First-principles data

hydroxylated m-ZrO2(-111) at a bridging OH coverage of 4.5 nm⁻², Zr atom (bonded to 4 N, and to 2 O of the surface) of intact adsorbed Zr(NMe2)4, surface coverage 0.75 nm⁻²; PBEsol ΔSCF on r2SCAN+rVV10 geometries (remark: its lab check passed, but had no case like this; its calibration, in a metal, may not carry over; a bond of the surface opens; less sure for a transition metal in a compound); Zr 3d5/2 binding energy (referenced to the vacuum level of the adsorbate-free surface, calibrated to one measured line): 185.25 eV